ordered Mg0.5Zn0.5Se (P-4m2), substitutional P on the Mg site, an ordered alloy by HSE06 hybrid DFT => minimum P–Se interatomic distance in charge state +3 2.24 Å, P dopant offset from the lattice site at q = +3 0.02 Å, minimum P–Se interatomic distance in charge state +2 2.37 Å, P dopant offset from the lattice site at q = +2 0.02 Å, minimum P–Se interatomic distance in charge state 0 2.38 Å, P dopant offset from the lattice site at q = 0 1.12 Å